Simulation summary

## GaAl3Bi4O12 (space group #2)
r²SCAN results
energy of formation: -2.09 eV per atom